Crystal	Case	Theory	r_Al–F (bond formed during the reaction) [Å]	Mayer bond order of the new Al–F bond made by the reaction
transition state for the gas-phase ligand-exchange reaction RuOF4 + Al(CH3)2Cl → RuOClF3 + Al(CH3)2F	singlet path, step 2 of 2	ωB97X-D3(BJ)	1.78	0.64
post-reaction complex of the ligand exchange MoOF4 + Al(C2H5)3 → MoO(C2H5)F3 + Al(C2H5)2F in the gas phase	singlet	ωB97X-D3(BJ)	1.80	0.60